Calculated properties

- Ti2N2S in I4/mmm, #139, lattice fixed to that of Hf2N2S: PBEsol+DMFT calculated energy band gap 0.83 eV